Calculated properties

Q: What does DFT-PBEsol give for a 4-atom W cluster on θ-TaN(0001), with a full layer of NH in the places of the next N (unreacted with the surface) (remark: the same calculation in r2SCAN+rVV10 missed its lab check; rests on an intact structure that is metastable against reacting with the surface; an idealized termination; the flat form isn't level)?
A: The energy of the heaped or upright form less the flat-lying form is -3.69 eV.

Task: estimate the ωB97X-D3(BJ) result for gaseous TeOCl2⁻ (doublet, anion of: dichlorooxotellurium).
Answer: tellurium–oxygen distance 1.798 Å, r(Te-Cl) (center to ligand) 2.566 Å, Cl–Te–Cl angle 168 deg and Cl–Te–O valence angle 96 deg

Q: What does RPBE//r2SCAN+rVV10 give for the etch reaction Ru(s) + 4 CO(g) → Ru(CO)4(g) of solid ruthenium in P63/mmc (remark: only r2SCAN+rVV10 has a lab check's verdict)?
A: The overall reaction energy per atom removed is -2.03 eV.

Task: estimate the HSE06 on r2SCAN geometries result for an O atom (bonded to 1 Ga and 2 Zn; 3.25 Å from the defect) at an O vacancy (charge 0; the missing O was bonded to 1 Ga and 2 Zn; nearest metals Zn at 1.5 Å, Ga at 1.6 Å, Zn at 1.8 Å, Zn at 3.4 Å and In at 3.6 Å) in non-crystalline In–Ga–Zn oxide with [In]:[Ga]:[Zn] = 1:1:4 (remark: such values missed their lab check; a learned potential made the glass).
Answer: ¹⁷O C_Q 5.59 MHz

Task: estimate the hybrid DFT (HSE06) result for interstitial Be in C in Fd-3m (in the lowest form on its migration path) (remark: the same calculation in r2SCAN missed its lab check).
Answer: defect relaxation volume in charge state +2 at EF = E_VBM 6.1 Å3 and relaxation volume ΔV_rel of the +2 charge state, Fermi energy at the conduction band edge 7.8 Å3

Task: estimate the CCSD(T)//ωB97X-D3(BJ) result for dissociative ionization of gaseous SiH2(SH) into SiH(SH) + H⁺ + 2 e⁻ by electron impact (remark: not checked against measurements).
Answer: thermochemical onset at 0 K 15.87 eV

Task: estimate the ωB97M-V//PBE0-D3(BJ) result for the gas-phase reaction SnH3 → SnH2 + H.
Answer: bond dissociation enthalpy at 298 K 205.0 kJ mol⁻¹, Gibbs free energy change of the reaction at 298 K and 1 bar 174 kJ mol⁻¹, Gibbs free energy change of the reaction at 500 K and 1 bar 152 kJ mol⁻¹ and Gibbs free energy change of the reaction at 700 K and 1 bar 130 kJ mol⁻¹

Q: What does r2SCAN+rVV10 give for monoclinic (P21/c) ZrO2 with Ce on 6.25% of the cation sites (clamped to the polar phase's (001) plane at +1% biaxial strain, in its own lowest orientation, one quasi-random Zr30Ce2O64 cell) (remark: not checked against measurements)?
A: The mean static relative permittivity at constant strain is 21.5, the static κ normal to the film at fixed strain, long axis out-of-plane, 2-fold axis in-plane is 17.8, the ⟨ε∞⟩ is 5.04, the smallest eigenvalue of the static εr tensor at zero strain change is 17.5, the middle eigenvalue of the static dielectric tensor at fixed strain is 23.0 and the highest principal component of the static clamped-strain permittivity is 23.9.

Q: What does HSE06 at r2SCAN's lattice give for Sc on Ga's site next to interstitial H in wurtzite GaN in P63mc (charge +1, Cs symmetry, local vibrational mode: the 3rd highest of 5, a bend or wag of H across its bond to N)?
A: The harm. freq. is 973 cm-1.

Task: estimate the harmonic transition-state theory on optB88-vdW//rev-vdW-DF2 result for the reaction ring-C6* → chain-C6* on Ni-terminated δ-Ni2Si(100) (axes b < a < c) (chain-C6: a chain of bare carbon atoms, ring-C6: a ring of bare carbon atoms) (remark: the same calculation in rev-vdW-DF2 missed its lab check on barriers).
Answer: log10(kf/s⁻¹) at 200 °C 10.5, log10(kf/s⁻¹) at 300 °C 11.0, log10(kf/s⁻¹) at 400 °C 11.3 and log10(k_−1/s⁻¹), reverse step, T = 300 °C -5.3

Task: estimate the DFT (r2SCAN) result for a pair made of a H interstitial defect and a vacant Si site in sinoite (Si2N2O) (charge state -3).
Answer: N Bader charge (one atom, 3.5 Å from the defect center) -2.31 e

Task: estimate the RPBE//r2SCAN+rVV10 result for the reaction H* + H* → H2(g) (recombinative desorption) at two top atoms that surface each other across a trough (Si-H and Si-H) on H-covered Si(110) (1.25 nm² cell) (remark: not checked against measurements).
Answer: ΔE_rxn (separated products) 2.05 eV, ΔE(ads. products), pre-desorption reaction energy 2.06 eV and E_des of the gaseous product 0.00 eV

Task: estimate the hybrid DFT (HSE06) result for a stack of HfO2 on Ga-terminated GaAs(001) (interface 1, the upper cation-terminated (001) face of GaAs against HfO2) (remark: one small model of the interface; this method missed its lab check).
Answer: VBO (VBM of GaAs minus VBM of amorphous HfO2) 2.18 eV and conduction band edge offset between GaAs and amorphous HfO2 (positive when the GaAs edge is lower) 2.12 eV

Q: What does CCSD(T)//ωB97X-D3(BJ) give for the electron-induced cleavage of a free TaO(OH)3 molecule into neutral TaO(OH)2, the OH⁺ fragment ion and 2 outgoing electrons (remark: not checked against measurements)?
A: The thermochemical onset at 0 K is 18.41 eV.

Task: estimate the r2SCAN+rVV10 result for a single Mo atom on unsupported pristine trigonal-prismatic (1H) monolayer WSe2 at 4% equibiaxial tensile strain (remark: this method missed its lab check).
Answer: E_bind at the most favourable binding site, free-atom reference, positive when bound 3.27 eV and most favourable site energy per Mo atom relative to bulk Mo 2.72 eV

Q: What does hybrid DFT (HSE06) give for Ni on Li's site in ferroelectric LiNbO3 in R3c (remark: a further charge may be stable; this method missed its lab check)?
A: The max. stable charge state q is 3 e and the lowest stable net charge is -1 e.

Q: What does harmonic transition-state theory on r2SCAN+rVV10//rev-vdW-DF2 give for the reaction CH3CCH2* → CH3CCH* + H* on Al-terminated Al3Ti(110) (remark: the same calculation in rev-vdW-DF2 missed its lab check on barriers)?
A: The log10(kf/s⁻¹) at 200 °C is 8.6, the log10(kf/s⁻¹) at 300 °C is 9.3, the log10(kf/s⁻¹) at 400 °C is 9.8 and the lg(k_rev/s⁻¹) at 300 °C, site-normalised, unit coverages is 7.1.

Q: What does scalar-relativistic PBE0 give for the isolated neutral Ga–Zr diatomic system (lowest state found, head-on (180° c.m. scattering), c.m. energies) (remark: not checked against measurements)?
A: The closest-approach distance at 1000 eV is 0.611 Å and the closest-approach distance at 3000 eV is 0.4312 Å.

Task: estimate the HISS result for oxygen vacancy in amorphous In–Zn–O (In:Zn = 1:1) (sample #3, 162 atoms) (remark: a learned potential made the glass; not checked against measurements; the highest saddle's energy is only estimated).
Answer: long-range Em from the lowest-energy site in the +2 charge state 1.32 eV

Task: estimate the r2SCAN+rVV10 result for wurtzite Al0.67Sc0.33N co-doped with Mg (4.17% of cation sites) and Si (4.17% of cation sites) (zero stress, one Al28Sc16Si2Mg2N48 special quasirandom structure (SQS)).
Answer: piezoelectrically stiffened longitudinal sound velocity along the c axis 8.75 km s⁻¹

Task: estimate the HSE06+rVV10 on r2SCAN+rVV10 geometries result for one Li atom on free-standing monolayer 1H-WSe2 with O in place of one Se of the upper face (remark: the same calculation in r2SCAN+rVV10 missed its lab check).
Answer: E_bind at the most favourable binding site, free-atom reference, positive when bound 1.70 eV, energy at the top of the pass-through barrier, relative to the atom far from the sheet 2.13 eV, energy of the lowest-energy site referenced to the adatom on the pristine sheet -0.52 eV and energy at the top of the pass-through path measured from the adatom state on the pristine monolayer 3.31 eV

Task: estimate the HSE06 + Boltzmann transport with a constant mean free path result for LiMgAuSn in #216 (r2SCAN lattice parameters and atomic positions) (remark: the same calculation in r2SCAN missed its lab check; the lattice has imaginary phonons at 295 K in one or more functionals).
Answer: low-field Hall coefficient R0 at T = 295 K 1.56 ×10⁻¹⁰ m³/C

Task: estimate the PBE0-D3(BJ)//ωB97X-D3(BJ) result for the gas-phase dissociative electron attachment e⁻ + Co(CO)2(NO)(OH2) → Co(CO)2(OH2)⁻ (as loosely held pieces) + NO (remark: not checked against measurements; a ground state's spin is unsure).
Answer: thermochemical onset at 0 K 1.02 eV

Q: What does rev-vdW-DF2 give for the NO adlayer on the Mo/Si-terminated (110) surface of tetragonal MoSi2 (1.25 nm² of surface per periodic cell)?
A: The work function at a coverage of 8.8 per nm² is 5.56 eV, the average QTAIM (Bader) charge per adsorbate at 8.8 nm⁻² is -1.10 e, the work function at a coverage of 9.6 per nm² is 5.77 eV and the average QTAIM (Bader) charge per adsorbate at 9.6 nm⁻² is -0.94 e.

Task: estimate the r2SCAN+rVV10 result for one Li atom on free-standing monolayer 1H-MoS2 with one S vacancy in the top face, under 2% biaxial tensile strain (remark: this method missed its lab check).
Answer: E_bind at the most favourable binding site, free-atom reference, positive when bound 2.87 eV, energy at the top of the pass-through barrier, relative to the atom far from the sheet 1.31 eV, most favourable site energy per Li atom relative to bulk Li -1.25 eV, relative energy of the pass-through transition state (zero: Li atom in its bulk) 2.93 eV, energy of the lowest-energy site referenced to the adatom on the pristine sheet -0.64 eV and energy at the top of the pass-through path measured from the adatom state on the pristine monolayer 3.54 eV

Q: What does r2SCAN+rVV10 give for rock salt AlN with Zn on 25% of the cation sites and Zr on 25% of the cation sites (stress-free, one quasi-random Al24Zn12Zr12N48 cell)?
A: The effective coordination of Al atoms is 5.6, the mean bond length at Al sites is 2.060 Å, the effective coordination of Zr atoms is 5.8, the mean bond length at Zr sites is 2.176 Å, the effective coordination of Zn atoms is 5.5 and the mean bond length at Zn sites is 2.188 Å.

Task: estimate the BEEF-vdW on rescaled rev-vdW-DF2 geometries result for Ti in place of one Si atom in the top plane of the Si/Ti-terminated Ti5Si3(0001) surface (remark: the same calculation in rev-vdW-DF2 missed its lab check on pure metals).
Answer: E_sub (Ti replacing Si, solid Ti and Si as references) 2.56 eV and seg. energy (ref. like site at depth 5.1 Å, negative favors this site) -0.47 eV

Task: estimate the PBEsol on r2SCAN geometries result for Al on W's site (in the electrode's outer plane; nearest its centre are Al at 0.0 Å, O at 1.9 Å and W at 2.7 Å) in a stack of amorphous Al2O3 film with W(110) top and bottom electrodes and 6.2 × 10¹⁴ cm⁻² of extra oxygen (remark: atoms' shifts narrowly missed their lab check; one small model of the interface; the stack has a lower, rebuilt form; includes a wider rearrangement of the stack).
Answer: defect-induced initial-state O 1s core-level shift for one atom 4.2 Å from the defect center -0.02 eV

Q: What does DFT (r2SCAN) give for the (110) surface of TiSi2 in Fddd (C54 structure, axes b < a < c, 16.5 Å slab, relaxed in the 1×1 cell, cut between atomic planes 0.72 Å apart, with Si outermost on both sides, for the Si atom 2.29 Å below the outermost atom) (remark: r2SCAN probably overstates the clean faces' magnetism)?
A: The z − z_bulk (z along the outward surface normal) is -0.16 Å, the lateral atomic relaxation from the bulk-truncated position is 0.08 Å, the QTAIM atomic charge is -0.73 e and the minimum Si-Si distance is 2.375 Å.

Q: What does ωB97M-V//r2SCAN+rVV10 give for the reaction Mg* + 2 Cl* + Hhfac(g) → Mg vacancy + MgCl(hfac)(g) + HCl(g) at a top Mg atom (originally bonded to 5 Cl) on MgCl2(10-14) (1.56 nm² cell) (remark: r2SCAN+rVV10 missed its lab check on which materials etch)?
A: The overall reaction energy per atom removed is 2.69 eV.

Task: estimate the ωB97M-V//ωB97X-D3(BJ) result for the gas-phase dissociative ionization e⁻ + GeMe3(StBu) → GeMe2(StBu) + CH3⁺ + 2 e⁻ (remark: not checked against measurements).
Answer: thermochemical onset at 0 K 13.04 eV

Task: estimate the DD-RSH-CAM result for substitutional Ge on the P site in zincblende InP (remark: this method missed its lab check on levels).
Answer: zero-phonon line energy E_ZPL for capture of an electron by the defect with charge 0 0.99 eV, relaxation energy E_rel (electron capture, initial charge 0) 0.21 eV, mean phonon energy of the q → q − 1 electron-capture transition with q = 0 25 meV, Huang–Rhys factor S (lower bound, electron capture, q = 0) 8.6, classical activation energy for non-radiative electron capture by a centre of charge 0 0.70 eV and peak photon energy emitted if electron capture by the 0 charge state is radiative 0.77 eV